When orthorhombic Bi₂SrTe₄ (Cmcm) is calculated with r²SCAN+rVV10, the electron density-of-states effective mass is 0.27 m_e, the N_c at 300 K is 3.5e+18 per cm³, the energy of the next conduction band above the lowest one is 0.01 eV, the effective hole mass is 0.59 m_e, the valence-band density-of-states effective mass is 0.59 m_e and the effective DOS N_v (T = 300 K) is 1.1e+19 per cm³.